Calculated properties

Calculations on La on Hf's site next to Sc on Hf's site in monoclinic HfO2 (P21/c) (charge -1, spin 1/2, about C1 symmetry, nucleus: Hf with 7 O at 2.01 to 2.32 Å, 2.07 Å from the atom with the most spin) with HSE (remark: this charge is never the stable one) yield a net spin on the atom (in its Voronoi cell) of -0.015 electrons, a net s spin on the atom (in its PAW sphere) of -0.001 electrons, a net p spin on the atom (in its PAW sphere) of -0.001 electrons and a net d spin on the atom (in its PAW sphere) of -0.015 electrons.
With PBEsol on HSE06 geometries, we obtain for the Mg-Y pair (Mg_Hf–Y_Hf) in ordered Hf0.5Zr0.5O2 (Pc, monoclinic) (polar orthorhombic phase, Hf and Zr in alternate (001) planes, charge 0, spin 1/2, about C1 symmetry, nucleus: Hf with 8 O at 2.04 to 2.63 Å, 2.63 Å from the atom with the most spin) (remark: a lower, rearranged state exists) a net spin on the atom (in its Voronoi cell) of -0.007 electrons.
Calculations on a Mg-for-Si substitution adjacent to a vanadium-for-Si substitution in 4H-SiC (4H polytype, charge 0, spin 1/2, on the hexagonal site of Si and the quasi-cubic site of Si, about C1 symmetry, nucleus: Si with 4 C at 1.85 to 1.89 Å, 1.85 Å from the atom with the most spin, the higher in isotropic coupling's size of 2 such) with HSE yield a net spin on the atom (in its Voronoi cell) of 0.005 electrons, a net s spin on the atom (in its PAW sphere) of -0.003 electrons, a net p spin on the atom (in its PAW sphere) of -0.002 electrons and a net d spin on the atom (in its PAW sphere) of 0.010 electrons.
With DD-PBE0 on HSE06 geometries, we obtain for the C-Y pair (C_O–Y_Zr) in monoclinic ZrO2 (charge +2, spin 1/2, on the O site with 3 Zr at a mean 2.09 Å, about C1 symmetry, nucleus: Zr with 6 O at 2.04 to 2.32 Å and 1 C at 2.54 Å, 2.54 Å from the atom with the most spin) a net spin on the atom (in its Voronoi cell) of 0.061 electrons.